First-principles data

r2SCAN run on HoTi2Ga4 (space group I4/mmm) finished: total magnetization excluding 4f moments = 0.00 μB per formula unit
r2SCAN run on tetragonal LaInGe₂ (space group P4/mmm) finished: modulus of rigidity = 36.7 GPa, Young's modulus E = 93.1 GPa, Poisson ratio = 0.27, mass per unit volume = 7.04 g/cm3, bulk modulus (K) = 67.2 GPa, universal anisotropy factor AU = 0.12
r2SCAN run on La8RhAg2 (space group C2/m) finished: plasma energy = 2.43 eV, Fermi velocity vF (rms) = 2.54 ×10⁵ m/s, bulk resistivity × electron mean free path = 22.9 ×10⁻¹⁶ Ω m², minimum plasma frequency = 2.10 eV, largest principal plasma frequency = 2.59 eV, resistivity scaling figure of merit ρλ for the best axis = 20.4 ×10⁻¹⁶ Ω m²
r2SCAN+SOC run on triclinic C₁₁H₄F₃NS (space group P1̄) finished: VB spin splitting = 0.00 meV, k-linear spin-splitting coefficient of the valence band = 0.00 eV Å, spin splitting of the conduction band = 0.00 meV, k-linear conduction-band spin-splitting coefficient = 0.00 eV Å
r2SCAN+rVV10 run on Pt2SbTe (space group R3m) (remark: metallic, and in good metals electrons carry most of the heat) finished: bulk-to-shear modulus ratio = 3.42, compressional wave velocity = 2.92 km s⁻¹, transverse elastic wave velocity vt = 1.34 km s⁻¹, average elastic wave velocity vm = 1.51 km s⁻¹, Debye temp. = 159 K, κph,min = 0.39 W m-1 K-1
r2SCAN run on tetragonal Pt₁₂AgSn₃ (space group P4/mmm) finished: average QTAIM atomic volume of Pt = 17.0 Å3, average QTAIM atomic volume of Ag = 13.6 Å3, average QTAIM atomic volume of Sn = 13.4 Å3
r2SCAN run on L21 Co₂TiAl finished: Co 3d PDOS per atom integrated over occupied states = 7.9, DOS-weighted average of E − EF over occupied Co 3d states = -2.39 eV, Ti 3d PDOS per atom integrated over occupied states = 3.0, DOS-weighted average of E − EF over occupied Ti 3d states = -2.55 eV, Al 3p PDOS per atom integrated over occupied states = 2.7, DOS-weighted average of E − EF over occupied Al 3p states = -3.55 eV
r2SCAN+U run on Cd2MnPuO6 (space group R-3) finished: average QTAIM atomic volume of Cd = 15.0 Å3, average QTAIM atomic volume of Mn = 6.8 Å3, average QTAIM atomic volume of Pu = 15.5 Å3, average QTAIM atomic volume of O = 12.3 Å3
r2SCAN run on tetragonal LaMo₂Ge₂C (space group P4/mmm) finished: mean Bader effective charge QB of La = 1.55 e, mean Bader effective charge QB of Mo = 0.71 e, mean Bader effective charge QB of Ge = -0.74 e, mean Bader effective charge QB of C = -1.50 e
r2SCAN run on La2PtAu3Sn4 (space group P-4m2) finished: calculated electronic band gap Eg with SOC included = 0.00 eV
r2SCAN+rVV10 run on tetragonal Ba₅Sb₂OSe (space group P4/mmm) finished: ΔEf = -1.9 eV atom⁻¹
r2SCAN run on tetragonal Sc₂Fe₅CoB₂ (space group P4/mbm) finished: distance between the nearest iron and boron atoms = 2.16 angstrom, distance between the nearest iron and cobalt atoms = 2.46 angstrom, distance between the nearest scandium and boron atoms = 2.53 angstrom
r2SCAN+U run on tetragonal Ba₂CaCu₃O₆ (space group P4/mmm) finished: magnetic moment per atom = 0.0 Bohr magnetons per atom
r2SCAN run on tetragonal SrCa₂SiO (space group P4/mmm) finished: Vzz(Sr) = -6.25 ×10²¹ V/m², ηQ(Sr) = 0.00, Sr NQCC (absolute value) = 46.1 MHz, highest Sr NQR frequency = 7.68 MHz, Vzz(Ca) = -4.20 ×10²¹ V/m², ηQ(Ca) = 0.01
r2SCAN run on tetragonal Ti₉ZnAl₂ (space group P4/mmm) finished: mean Bader effective charge QB of Ti = 0.48 e, mean Bader effective charge QB of Zn = -1.56 e, mean Bader effective charge QB of Al = -1.37 e
r2SCAN run on tetragonal ordered In₀.₇₅Ga₀.₂₅ (space group P4/mmm) finished: average interband ε₂ between 800 and 2500 nm = 53